Computed values

* amorphous phase of InGaZnO$_4$ (3 K/ps quench), O atom (bonded to 2 Ga and 1 Zn; 2.52 Å from the defect) at an O vacancy (charge 0; the missing O was bonded to 3 Ga; nearest metals Ga at 1.7 Å, Ga at 1.9 Å, Ga at 2.4 Å, Ga at 2.8 Å and Zn at 3.3 Å): r2SCAN (remark: such values missed their lab check; a learned potential made the glass) nuclear quadrupole coupling constant C_Q of ¹⁷O 4.63 MHz, quadrupolar asymmetry parameter η$_Q$ 0.51